{"compound": "cesium vanadium nitride CsVN2", "space_group": "Fd-3m", "system": "(1 1 1) slab", "method": "r2SCAN", "E_surf [J/m^2]": 1.12}
{"compound": "Sc4SeS5", "space_group": "C2/m", "method": "r2SCAN", "magnetic moment per atom [μB/atom]": 0.00}